First-principles data

low-density amorphous InGaZnO₄ (5.53 g/cm³), O atom (bonded to 2 Ga; 2.83 Å from the defect) at interstitial H (charge -1; as H on metal; nearest metals Ga at 1.5 Å, Ga at 2.5 Å, Ga at 2.6 Å, Zn at 3.2 Å and Ga at 3.4 Å) / r2SCAN meta-GGA (remark: such values missed their lab check; a learned potential made the glass; usually not the lowest form at this charge; includes a lasting rearrangement of the glass) / ¹⁷O quadrupolar coupling constant C_Q -6.71 MHz / quadrupole asymmetry parameter η 0.37
amorphous Ga-Zn oxide (Ga:Zn = 1:5), O atom (bonded to 1 Ga and 2 Zn; 2.78 Å from the defect) at interstitial H (charge -1; as H on metal; nearest metals Ga at 1.6 Å, Zn at 2.0 Å, Zn at 2.8 Å, Zn at 2.9 Å and Zn at 3.1 Å) / HSE06 on r2SCAN geometries (remark: such values missed their lab check; a learned potential made the glass; usually not the lowest form at this charge; includes a lasting rearrangement of the glass; the sign means little, as η is near 1) / ¹⁷O quadrupolar coupling constant C_Q -3.79 MHz